Task: estimate the r2SCAN-D4/SMD//B3LYP-D4 result for the aqueous cleavage of the Si-N bond of Si(NH2)3-NHSiH3 (a cluster model of silicon nitride) by H2PO4⁻ (3 further explicit waters, etchant at 1 mol/L, associative path) (remark: this method missed its lab check).
Answer: Gibbs energy of the product complex relative to the separated reactants (25 °C) -31.6 kJ/mol

Q: What does ωB97M-V/SMD//B3LYP-D4 give for the Si-N bond-breaking step in wet etching of hydrogen-rich nitride or polysilazane by water alone (cluster model SiH2(NH2)-NHSiH3) (associative mechanism, in pure water, 3 extra water molecules treated explicitly) (remark: this method missed its lab check)?
A: The Gibbs energy of the product complex relative to the separated reactants (25 °C) is -35.1 kJ/mol.